First-principles data

crystal  symmetry  functional  result
BAsO3  P2_1/c  r²SCAN+rVV10  mean on site force constant (B) 615 N/m; mean on site force constant (As) 379 N/m; mean on site force constant (O) 346 N/m
Au4SnP10  R3m  r²SCAN  mean on site force constant (Au) 83 N/m; mean on site force constant (Sn) 102 N/m; mean on site force constant (P) 217 N/m
delta′-Ti2N  I41/amd  r²SCAN  mean on site force constant (Ti) 231 N/m; mean on site force constant (N) 272 N/m
RbAlF4  Pmmn  r²SCAN  mean on site force constant (Rb) 40 N/m; mean on site force constant (Al) 390 N/m; mean on site force constant (F) 148 N/m